rev-vdW-DF2 predicts that SnGeSe2 (space group Pmn21) has a longest Ge bond length in the first coordination shell of 2.638 Å.
DFT-PBEsol gives ZrTiGe2 (space group Pmmn) (at 3 GPa) a longest Ge bond length in the first coordination shell of 2.879 Å and a ΔV/V_0 of -2.333 %.
DFT-PBE gives Ge2SSe3 (space group C2) (-1% biaxial strain in the (100) plane) a longest Ge bond length in the first coordination shell of 2.401 Å and an ε_zz (z normal to the (100) plane) of 1.004 %.
DFT-PBEsol gives SnGeSiSe6 (space group #3) (ε_biax = +0.8% in the (100) plane) a longest Ge bond length in the first coordination shell of 2.420 Å and an ε_zz (z normal to the (100) plane) of -1.060 %.
DFT-PBE gives thortveitite-type In2Ge2O7 (space group #12) (pressure: 12 GPa) a longest Ge bond length in the first coordination shell of 1.768 Å and a ΔV/V_0 of -8.203 %.
DFT-PBE predicts that ordered Sn1.5Ge2.5C (space group #44) has a longest Ge bond length in the first coordination shell of 2.633 Å.
DFT-r2SCAN predicts that ordered CoGe0.5Si0.5 (space group #4) (+0.75% [100] uniaxial strain) has a longest Ge bond length in the first coordination shell of 2.820 Å and an avg. transverse strain ε_T of -0.225 %.
DFT-PBE predicts that CrGeTe2 (space group #58) (ε_biax = +0.8% in the (001) plane) has a longest Ge bond length in the first coordination shell of 2.995 Å and an ε_zz (z normal to the (001) plane) of -0.749 %.
DFT-PBEsol predicts that SnSi5Ge6 (space group Pmm2) (+1.5% uniaxial strain along [010]) has a longest Ge bond length in the first coordination shell of 2.625 Å and an avg. transverse strain ε_T of -0.335 %.
DFT-PBE predicts that ordered NiGe0.5Si0.5 (space group #31) (-1% [100] uniaxial strain) has a longest Ge bond length in the first coordination shell of 2.766 Å and an avg. transverse strain ε_T of 0.409 %.
DFT-PBEsol gives Cu2GeTe3 (space group #44) (ε_biax = +2% in the (100) plane) a longest Ge bond length in the first coordination shell of 2.714 Å and an ε_zz (z normal to the (100) plane) of -1.890 %.
DFT-PBEsol gives PdNiGe2 (space group #11) (ε_biax = +3% in the (010) plane) a longest Ge bond length in the first coordination shell of 2.763 Å and an ε_zz (z normal to the (010) plane) of -4.873 %.
DFT-PBE gives ordered Ge1.5Si1.5N4 (space group #6) (ε_biax = +0.75% in the (100) plane) a longest Ge bond length in the first coordination shell of 1.876 Å and an ε_zz (z normal to the (100) plane) of -0.597 %.
DFT-PBE gives Ge2N2O (space group Cmc21) (+1.2% uniaxial strain along [001]) a longest Ge bond length in the first coordination shell of 1.854 Å and an avg. transverse strain ε_T of -0.135 %.
DFT-PBEsol predicts that Ge2SnSiO8 (space group #6) (ε_biax = -1% in the (001) plane) has a longest Ge bond length in the first coordination shell of 1.925 Å and an ε_zz (z normal to the (001) plane) of 1.165 %.
rev-vdW-DF2 predicts that ordered Sn0.75Ge0.25O (space group #12) (+1.5% [001] uniaxial strain) has a longest Ge bond length in the first coordination shell of 1.978 Å and an avg. transverse strain ε_T of -0.115 %.
rev-vdW-DF2 predicts that ZnGeO2 (space group #36) (pressure: 3 GPa) has a longest Ge bond length in the first coordination shell of 1.890 Å and a ΔV/V_0 of -3.060 %.
DFT-PBEsol gives Mn2GeMoO7 (space group #8) (ε_biax = -2% in the (001) plane) a longest Ge bond length in the first coordination shell of 1.784 Å and an ε_zz (z normal to the (001) plane) of 2.189 %.
DFT-PBEsol predicts that CoNiGeSi (space group #11) (ε_biax = -1.5% in the (001) plane) has a longest Ge bond length in the first coordination shell of 2.645 Å and an ε_zz (z normal to the (001) plane) of 1.601 %.
DFT-PBEsol predicts that Sn2Ge3Si3 (space group Cm) (+2% uniaxial strain along [100]) has a longest Ge bond length in the first coordination shell of 2.632 Å and an avg. transverse strain ε_T of -0.351 %.
DFT-PBEsol gives PdPt5Ge3 (space group #38) (pressure: 12 GPa) a longest Ge bond length in the first coordination shell of 2.679 Å and a ΔV/V_0 of -4.964 %.
DFT-PBEsol gives ordered Si0.5Ge0.5 (space group #8) (+1.5% [100] uniaxial strain) a longest Ge bond length in the first coordination shell of 2.485 Å and an avg. transverse strain ε_T of -0.300 %.
DFT-r2SCAN gives CsKGe2Br6 (space group #6) (-3% [100] uniaxial strain) a longest Ge bond length in the first coordination shell of 2.498 Å and an avg. transverse strain ε_T of 1.039 %.
DFT-r2SCAN predicts that Sn2Ge3SSe4 (space group Cm) (-0.5% biaxial strain in the (001) plane) has a longest Ge bond length in the first coordination shell of 3.419 Å and an ε_zz (z normal to the (001) plane) of 0.451 %.
DFT-PBE gives Sn2GeSiO8 (space group Cmm2) (+1.5% biaxial strain in the (010) plane) a longest Ge bond length in the first coordination shell of 2.029 Å and an ε_zz (z normal to the (010) plane) of -0.522 %.
DFT-r2SCAN predicts that Zn2SnGeO6 (space group #12) (+2% [001] uniaxial strain) has a longest Ge bond length in the first coordination shell of 1.988 Å and an avg. transverse strain ε_T of -0.270 %.
DFT-PBEsol gives PdPtGeSi (space group #6) (pressure: 10 GPa) a longest Ge bond length in the first coordination shell of 2.837 Å and a ΔV/V_0 of -5.107 %.
DFT-PBEsol gives Mg2SnGeO6 (space group #8) (ε_biax = -1% in the (100) plane) a longest Ge bond length in the first coordination shell of 1.855 Å and an ε_zz (z normal to the (100) plane) of 1.066 %.
DFT-PBEsol gives Pd3PtGe2Si2 (space group #6) (-0.5% [100] uniaxial strain) a longest Ge bond length in the first coordination shell of 2.890 Å and an avg. transverse strain ε_T of 0.195 %.
DFT-r2SCAN gives ordered GeS0.375Se0.625 (space group #12) (pressure: 0.5 GPa) a longest Ge bond length in the first coordination shell of 2.798 Å and a ΔV/V_0 of -0.824 %.
DFT-PBEsol gives ordered Ge0.5Si0.5O2 (space group #65) (ε_biax = +3% in the (001) plane) a longest Ge bond length in the first coordination shell of 2.004 Å and an ε_zz (z normal to the (001) plane) of -1.540 %.
DFT-PBE gives ordered Si0.125Ge0.875 (space group #25) a longest Ge bond length in the first coordination shell of 2.502 Å.